The (11-20) surface of K2CuIrH6 (P-3m1) (8.4 Å film) was studied in MACE-MPA-0 (machine-learned potential), where its E_surf equals 0.33 J m⁻².
The (001) surface of TaNb4Se2S2 (C2/m) (13.9 Å film) was studied in PET-OMat-S (machine-learned potential), where its E_surf equals 0.54 J m⁻².